DFT results

| Compound | Space group | Case | Functional | Remark | Effective mass of electrons [m0] |
|---|---|---|---|---|---|
| Na₂LiO₃ | Cm | - | r2SCAN | - | 0.70 |
| Cs2CaCd2S4 | C2/m | - | r2SCAN+SOC | - | 0.31 |
| MgCdSSe | P3m1 | at 6 GPa | PBEsol | - | 0.17 |
| InAl₂GaP₂Sb₂ | Pm | - | HSE06 | - | 0.17 |
| CdPb₄Te₅ | I4/mmm | - | rMS-RPBEl | doubtful: the gap is so narrow that the bands may be inverted | 0.15 |
| RbAg2F3 | Immm | - | r2SCAN-L | - | 0.49 |
| AgZn₂GaTe₄ | I4̄2m | - | PBEsol | - | 0.06 |
| PbTi4O9 | C2 | - | r2SCAN | - | 4.05 |